Calculated properties

* ZrTe in P63/mmc, on the lattice of TiTe: LDA+SOC density of states within about 0.2 eV of the Fermi energy 0.479 states/eV per atom